DFT results

With PBEsol, we obtain for Al3Ru6TaTi2 (space group P-3m1) an atomic volume of 13.9 Å3/atom.
Calculations on As2LaPd7 (space group I4/mmm) with MACE-MPA-0 (machine-learned potential) yield an atomic volume of 18.0 Å3/atom.
With HSE06+D3, we obtain for I4O3SZr2 (space group P1) an atomic volume of 28.6 Å3/atom.
With MACE-MPA-0 (machine-learned potential), we obtain for Cd3Gd (space group P6_3/mmc) an atomic volume of 24.6 Å3/atom.